Calculated properties

1. tetragonal ordered LaNi2Sb1.5As0.5 (No. 115): DFT (r2SCAN) ħω_p 3.56 eV, vF,rms 5.14 ×10⁵ m/s, ρ0 × λ 21.0 ×10⁻¹⁶ Ω m², minimum plasma energy ħω_p 2.50 eV, largest principal plasma frequency 3.98 eV, ρλ product along the best axis 16.6 ×10⁻¹⁶ Ω m²